NiPt (Cmcm); DFT-HSE06; theoretical band gap: 0.00 eV; vs experimental value: Pt0.5Ni0.5 (alloy, disordered fcc, Fm-3m): band gap = 0 eV (a metal, no gap)
K$_{4}$U$_{3}$NbO$_{12}$ (No. 229); DFT-HSE06; theoretical band gap: 3.61 eV